{"compound": "formation of Rh* and F* from RhF* on the Rh(111) surface with B preadsorbed at an areal density of 23.8 nm⁻²", "system": "surface cell area 1.01 nm²", "method": "rev-vdW-DF2", "remark": "this method missed its lab check on clean surfaces' barriers; the surface itself rearranges; a bond is so stretched that an adsorbate may be little more than its pieces; the layer rearranges into a lower form than its reference; the layer has a lower arrangement that the search missed; the saddle has no imaginary mode on a rigid slab; counts from the reactant's rearranged layer", "intrinsic activation energy of the surface step, from the adsorbed reactant [eV]": 0.18}
{"compound": "HCOOH* dissociation to HCOO* + H* on Cl/Mo(110) with 5.3 Cl atoms/nm²", "system": "surface cell area 1.12 nm²", "method": "optB88-vdW//rev-vdW-DF2", "remark": "the same calculation in rev-vdW-DF2 missed its lab check on clean surfaces' barriers; the layer rearranges into a higher form than its reference, and a lower one may exist; the barrier may be too high, as the path starts above the reactants' lowest state", "intrinsic activation energy of the surface step, from the adsorbed reactant [eV]": 0.56, "reverse activation barrier from the separately adsorbed products [eV]": 1.85}